compound, symmetry, system, functional, remark, result, expt.
LiCoC4O4, "P-43m, #215", "boron-for-carbon substitution, x_B = 25%", DFT-LDA, -, calculated largest Eg near the Fermi energy 2.324 eV; calculated occupied-unoccupied gap 0.000 eV, -
thortveitite-type In2Ge2O7, -, "gold-for-indium substitution, 1/6 substitution", GGA-PBEsol, doubtful, calculated largest Eg near the Fermi energy 0.921 eV, undoped In2Ge2O7 (C2/m): band gap = 4.43 eV